Computed values

| crystal | space group | case | theory | remark | activation energy of diffusion at a fixed vacancy concentration [eV] |
|---|---|---|---|---|---|
| NbSi2 | P6222 | Pt migration by the vacancy mechanism, on Nb's site, paired with a vacancy of Nb | r²SCAN | this method missed its lab check; an upper bound | 4.49 |
| titanium carbide | Fm-3m | beryllium diffusion via vacancies, on Ti's site, paired with a vacancy of Ti | optB86b-vdW on r2SCAN geometries | the same calculation in r2SCAN missed its lab check; a lower path may be missing; may be too low, as another hop didn't converge | 3.32 |